With LAK on r2SCAN geometries, we obtain for an In atom (bonded to 6 O; to 7 O without the defect; 2.93 Å from the defect) at an O vacancy holding two H (charge +2; as one H on metal and a hydroxyl; the missing O was bonded to 2 In and 2 Zn; nearest metals In at 2.0 Å, In at 2.2 Å, Zn at 2.2 Å, Zn at 2.3 Å and Ga at 3.4 Å) in low-density a-InGaZnO4 (ρ = 5.24 g/cm³) (remark: such values missed their lab check, which had only other elements; a learned potential made the glass; the sign means little, as η is near 1) an indium-115 quadrupolar coupling C_Q of 168 MHz.